DFT results

compound	space group	system	method	remark	result
MgAlNS	P4/mmm	-	PET-OMat-S+D3(BJ) (machine-learned potential)	-	softest optical mode frequency at q = 0 (negative if unstable) -287.0 cm^-1
Ca$_3$Bi$_2$ intermetallic	P$\bar{3}$m1	-	HSE12s	doubtful: it relaxed to a cell whose proportions differ from the given one's by over 8%	softest optical mode frequency at q = 0 (negative if unstable) 58.29 cm^-1
Ba$_4$SeTe$_3$	Pmmm	-	r²SCAN	-	softest optical mode frequency at q = 0 (negative if unstable) 44.15 cm^-1; relative permittivity ε$_r$ (electronic contribution, averaged over directions) 5.192; polarization-averaged long-wavelength refractive index 2.279
Ga$_3$BAsSb$_2$P	Pm	-	DFT-LDA	-	softest optical mode frequency at q = 0 (negative if unstable) 44.82 cm^-1
AcGaF6	R-3m	-	GGA-PBEsol	-	softest optical mode frequency at q = 0 (negative if unstable) -50.94 cm^-1; relative permittivity ε$_r$ (electronic contribution, averaged over directions) 2.684; polarization-averaged long-wavelength refractive index 1.638; Δn (n$_e$ − n$_o$) 0.030
Au2AgSi	R-3m	-	GGA-PBEsol	-	softest optical mode frequency at q = 0 (negative if unstable) 53.76 cm^-1; phonon contribution to the basal-plane electrical resistivity at 300 K 12.90 μΩ cm; phonon-limited electrical resistivity ρ$_c$ at 300 K 12.79 μΩ cm; e-ph coupling constant 0.596; mean free path of electrons at 300 K 8.184 nm
Nb$_4$S$_3$Se$_5$	P3m1	under uniaxial strain of +1.2% in the [1$\bar{1}$00] direction	r²SCAN+D3(BJ)	-	softest optical mode frequency at q = 0 (negative if unstable) 11.75 cm^-1
HgIn$_4$As$_4$Se	R3m	-	r²SCAN	-	softest optical mode frequency at q = 0 (negative if unstable) 20.87 cm^-1
Al2SeSTe	Cc	at the lattice parameters of Ga2SeSTe	r²SCAN	-	softest optical mode frequency at q = 0 (negative if unstable) 53.57 cm^-1
GdSnC	P4/nmm	on the lattice of GdSnO	r²SCAN	-	softest optical mode frequency at q = 0 (negative if unstable) 52.82 cm^-1
Rh$_4$NiAu intermetallic	P4/mmm	-	HSE	-	softest optical mode frequency at q = 0 (negative if unstable) 76.40 cm^-1
Ni$_2$CuGa intermetallic	P4/mmm	+4.5% shear deformation between [110] and [001]	r²SCAN	-	softest optical mode frequency at q = 0 (negative if unstable) 158.1 cm^-1
GaBiO$_4$ (gallium bismuth oxide)	Cmmm	+6.75% shear deformation between [100] and [001]	BEEF-vdW	doubtful	softest optical mode frequency at q = 0 (negative if unstable) 83.69 cm^-1
Ag$_3$Ga$_2$ intermetallic	P$\bar{3}$m1	-	PET-OMat-S (machine-learned potential)	-	softest optical mode frequency at q = 0 (negative if unstable) 39.68 cm^-1
Ge8Si7C	R3m	-	r²SCAN	-	softest optical mode frequency at q = 0 (negative if unstable) 43.54 cm^-1
WAs$_2$ (tungsten arsenide)	C2/m	under uniaxial strain of +3% in the [010] direction	PET-OMat-S (machine-learned potential)	-	softest optical mode frequency at q = 0 (negative if unstable) 116.7 cm^-1